| compound | symmetry | system | method | remark | result |
|---|---|---|---|---|---|
| NiHCl4 | P-1 | - | r²SCAN+U+rVV10 shifted to the HSE06 gap | - | Abbe number 10 |
| Im-3m Nb(110) on P-62m Pd2Si(10-10) | - | - | r²SCAN+rVV10 | - | work of separation 3.84 J/m²; shortest distance across 2.57 Å; contact potential -0.03 eV |
| P212121 BaSiO3(001) on Pm-3m CsPbCl3(100) | - | - | r²SCAN+rVV10 with HSE06 band edges | this method missed its lab check | conduction offset (film less substrate) 2.83 eV |
| Zr3AuC | Cmcm | - | r²SCAN | - | field gradient Vzz (Au) 28.0 ×10²¹ V/m²; field gradient's asymmetry (Au) 0.64; quadrupole coupling size (Au) 370 MHz; highest NQR line (Au) 197 MHz; field gradient's asymmetry (C) 0.18 |
| Bi6HfO8(PO4)2 | C2 | Bi on Hf's site, in the growth that favours it most | r²SCAN with HSE06 band edges | - | formation energy with Fermi level at valence band top (charge +1) -0.64 eV; formation energy with Fermi level at valence band top (charge -1) 2.44 eV; formation energy with Fermi level at valence band top (charge -2) 6.61 eV; formation energy with Fermi level at valence band top (charge -3) 10.47 eV |
| YTh3O8 | C2/m | - | r²SCAN shifted to the HSE06 gap | - | direct absorption at 589 nm 4.1 per μm |
| Ga2Se2S | Cc | - | r²SCAN | - | rms displacement along one axis at 0 K (Se) 0.043 Å; rms displacement along one axis at 0 K (S) 0.059 Å |
| YIr2Ga2 | I4/mmm | - | r²SCAN | - | field gradient Vzz (Ir) -14.8 ×10²¹ V/m²; field gradient's asymmetry (Ir) 0.00; quadrupole coupling size (Ir) 293 MHz; highest NQR line (Ir) 146 MHz |
| Cs4U3S10 | Cmcm | - | r²SCAN+rVV10 | - | volume 30.4 Å³ per atom |
| Ba2WO3F4 | Cc | La atom occupying a Ba lattice site, under growth conditions most conducive to the defect, on the 4a site at (0, 0.12, 0) | r²SCAN with HSE06 band edges | further charges may be stable | formation energy with Fermi level in mid gap -1.09 eV |
| Ca3LaNi2 | C2/m | - | r²SCAN+rVV10 | - | field gradient Vzz (La) -5.21 ×10²¹ V/m²; field gradient's asymmetry (La) 0.94; quadrupole coupling size (La) 26.0 MHz; highest NQR line (La) 5.03 MHz |
| VCo2Rh | P4/mmm | - | r²SCAN | - | Curie Weiss temperature -750 K; spin wave stiffness 1570 meV Å²; exchange stiffness 24 pJ/m |
| TlAg2AuBr8 | P-1 | - | r²SCAN+rVV10 | - | quadrupole coupling size (Au) 69.4 MHz; highest NQR line (Au) 35.6 MHz |
| Au2HfIn | P4/mmm | Mössbauer signal from 197Au nuclei | r²SCAN | - | quadrupole splitting (Au) -0.25 mm/s; field gradient Vzz (Au) -2.33 ×10²¹ V/m²; field gradient's asymmetry (Au) 0.00 |
| Mg4PdPt5 | Pmmm | - | r²SCAN | - | field gradient Vzz (Pd) 0.73 ×10²¹ V/m²; field gradient's asymmetry (Pd) 0.05; quadrupole coupling size (Pd) 11.6 MHz; highest NQR line (Pd) 3.48 MHz |
| SrY3 | P-6m2 | - | r²SCAN | - | mean Bader charge (Sr) 0.80 e |
| Fe2Ge | I4/mmm | - | r²SCAN+SOC | - | magnetic anisotropy constant -0.58 MJ/m³; magnetic anisotropy energy -0.069 meV per magnetic atom |
| Cu2CdIn2Se5 | Cm | - | r²SCAN+rVV10 | - | rms displacement along one axis at 298 K (Cu) 0.146 Å; rms displacement along one axis at 298 K (Cd) 0.142 Å; rms displacement along one axis at 298 K (In) 0.119 Å; rms displacement along one axis at 298 K (Se) 0.116 Å |
| Sr3SbBO3 | P6_3/mmc | Si atom occupying a B lattice site | DD-RSH-CAM | - | transition level above valence band (+1/0) 1.55 eV; transition level below conduction band (+1/0) 1.96 eV; transition level above valence band (0/-1) 2.13 eV; transition level below conduction band (0/-1) 1.38 eV |
| CrNi14Si | P4/mmm | - | r²SCAN+SOC | - | magnetic anisotropy energy 0.0058 meV per magnetic atom |
| TaFeNiPt | Pmmm | - | r²SCAN+SOC | - | orbital moments (spins along b, Fe) 0.034 μB |
| Sb2O3 | Pccn | Fe atom occupying a Sb lattice site, under the most favorable growth conditions for the defect | r²SCAN with HSE06 band edges | further charges may be stable | formation energy with Fermi level in mid gap 1.37 eV |
| Sr3MgGeN4 | Pnna | - | r²SCAN | - | hole polaron mass 2.8 m_e |
| Ba2AuAl6Si4 | R-3m | - | r²SCAN | - | field gradient Vzz (Au) -5.92 ×10²¹ V/m²; field gradient's asymmetry (Au) 0.00 |